First-principles data

[r2SCAN+U+rVV10] Cl6TcW (P-31m, no. 162): net magnetization = 0.00 μ_B/atom
[r2SCAN] LaAu2Al2 (I4/mmm): net magnetization = 0.00 μ_B/atom
[r2SCAN] O8TiVZr2 (I-42m, no. 121): net magnetization = 0.08 μ_B/atom
[r2SCAN] N2NbZr2 (P4/nmm, no. 129): net magnetization = 0.00 μ_B/atom
[PBE] uranium monoarsenide (Pm-3m, no. 221): net magnetization = 1.42 μ_B/atom
[r2SCAN] I8Li6Ti (Fm-3m, no. 225) (remark: the magnetic order is undecided): net magnetization = 0.00 μ_B/atom
[r2SCAN] BiCu4FePbS6 (Pmc2_1, no. 26): net magnetization = 0.00 μ_B/atom
[r2SCAN] BaBiKO6W (F-43m, no. 216): net magnetization = 0.00 μ_B/atom